Sm3Au3Bi4 in I-43d was studied in r2SCAN, Reuss's bound at 300 K, where its bulk modulus (Reuss bound) at 300 K calculated with r²SCAN equals 71.9 GPa.
Within r2SCAN, Reuss's bound at 300 K, Be2ScTaO6 in R-3 is found to have a bulk modulus (Reuss bound) at 300 K calculated with r²SCAN of 192.9 GPa.
GdCo2 in Fd-3m was studied in r2SCAN, Reuss's bound at 300 K, where its bulk modulus (Reuss bound) at 300 K calculated with r²SCAN equals 108.1 GPa.
Within r2SCAN, Reuss's bound at 300 K, PaCoC2 in P4/nmm is found to have a bulk modulus (Reuss bound) at 300 K calculated with r²SCAN of 247.4 GPa.
FeSi-type OsSi in P213 was studied in r2SCAN, Reuss's bound at 300 K, where its bulk modulus (Reuss bound) at 300 K calculated with r²SCAN equals 219.2 GPa.
Experimentally, Cu (Fm-3m) has a bulk modulus of 140 GPa (fcc). Within r2SCAN, Reuss's bound at 300 K, copper (Cu) is found to have a bulk modulus (Reuss bound) at 300 K calculated with r²SCAN of 152.5 GPa.
Within r2SCAN, Reuss's bound at 300 K, KSrBi in Pnma is found to have a bulk modulus (Reuss bound) at 300 K calculated with r²SCAN of 17.4 GPa.
Within r2SCAN, Reuss's bound at 300 K, ordered Hf1.5Zr0.5NbAl in Pm is found to have a bulk modulus (Reuss bound) at 300 K calculated with r²SCAN of 120.7 GPa.